formula	space group	case	functional	remark	formation energy [eV]
rhombohedral Hf2V3Pt	R-3m	neutral Pt-on-vanadium antisite defect (Pt_V), 24-atom cell, from the pure elements	TM	doubtful: the cell isn't fully relaxed	-1.2